ωB97M-V/SMD//B3LYP-D4 with no outer waters run on [Co(C6H8N3O2)(H2O)3]+ (solvent: water), octahedral, quartet, ligand bound by 1 amine N, 1 carboxyl O and 1 ring N, protonated at ring N; ligand, in any protonation state: L-histidinate finished: E(HOMO) = -8.943 eV, LUMO level (possibly a diffuse orbital) = 0.577 eV, gas-to-solution transfer energy (continuum solvent model) = -373.4 kJ mol⁻¹, dipole moment about the center of mass = 15.88 D
ωB97M-V/SMD//B3LYP-D4 with no outer waters run on [Mo(C2O4)(H2O)4]+ (solvent: water), octahedral, quartet, ligand bound by 2 carboxyl O; ligand, in any protonation state: oxalate finished: E(HOMO) = -8.863 eV, LUMO level (possibly a diffuse orbital) = 0.429 eV, gas-to-solution transfer energy (continuum solvent model) = -522.6 kJ mol⁻¹, dipole moment about the center of mass = 24.44 D
ωB97M-V/SMD//B3LYP-D4 with no outer waters run on [Sn(H3SiO4)(OH)4(H2O)]⁻(aq), octahedral, singlet, ligand bound by 1 O, protonated at O ×3; ligand, in any protonation state: silicate finished: E(HOMO) = -10.438 eV, LUMO level (possibly a diffuse orbital) = 0.375 eV, gas-to-solution transfer energy (continuum solvent model) = -328.4 kJ mol⁻¹, dipole moment about the center of mass = 7.77 D
ωB97M-V/SMD//B3LYP-D4 with no outer waters run on [Mo(H3SiO4)(OH)3(H2O)](aq), trigonal bipyramidal, triplet, ligand bound by 1 O, protonated at O ×3; ligand, in any protonation state: silicate finished: E(HOMO) = -8.299 eV, LUMO level (possibly a diffuse orbital) = 0.515 eV, gas-to-solution transfer energy (continuum solvent model) = -165.9 kJ mol⁻¹, molecular dipole moment = 7.07 D